First-principles data

Si(110):Cl, reaction SiH3(g) + Cl* → SiH3Cl(g) (abstraction by a radical) at a surface Si atom, 1.25 nm² cell
functional: RPBE//r2SCAN+rVV10
remark: r2SCAN+rVV10 missed its lab check on barriers; a barrierless path may exist; includes the strain of a crowded layer
Ea from the adsorbed state: 0.07 eV
ETS − E(separated reactants): 0.15 eV
energy barrier of the reverse surface reaction, from adsorbed products: 1.42 eV
overall energy barrier including desorption (largest rise from any state to a later one): 0.15 eV

methylated amorphous SiO2 with 2.8 Si-CH3/nm² and 1.4 OH/nm² (model of SiOCH), reaction O-H* + Ge2H6 → O-GeH3* + GeH4, 1.45 nm² cell
functional: ωB97M-V//r2SCAN+rVV10
remark: r2SCAN+rVV10 missed its lab check on barriers; one patch of a glass that a learned potential made; the slab may have a lower form
activation barrier relative to the adsorbed state: 2.29 eV
energy of the transition state with respect to the separated reactants: 1.79 eV